Simulation summary

Compound; System; Functional; Remark; Result
gas-phase dissociative electron attachment e⁻ + Mo(NtBu)Br → Mo(NtBu)⁻ + Br; -; B2GP-PLYP-D3(BJ)//ωB97X-D3(BJ); "not checked against measurements; spin-contaminated"; reaction threshold energy from thermochemistry at 0 K 3.86 eV
Mo-for-S substitution in a freestanding 2H-phase WS2 monolayer; -; HSE; such sites, shapes and spins missed their lab check; "total magnetic moment (spin only) in charge state +1 1 μ_B; d(Mo–S) to the nearest neighbour at q = +1 2.56 angstrom; Bader charge on Mo (q = +1) 0.63 e; total magnetic moment (spin only) in charge state 0 2 μ_B; d(Mo–W) to the nearest neighbour at q = 0 2.67 angstrom; Bader charge on Mo (q = 0) 0.54 e"
amorphous InGaZnO4 cooled from the melt at 270 K/ps; Zn atom (bonded to 4 O at 1.93 to 2.16 Å), defect-free, quenched sample 1; LAK on r2SCAN geometries; "such values missed their lab check; a learned potential made the glass; the sign means little, as η is near 1"; ⁶⁷Zn quadrupolar coupling constant C_Q 31.5 MHz
dissociative electron attachment to gas-phase IrOCl4 yielding O⁻ and IrCl4; -; ωB97M-V//ωB97X-D3(BJ); not checked against measurements; reaction threshold energy from thermochemistry at 0 K 1.40 eV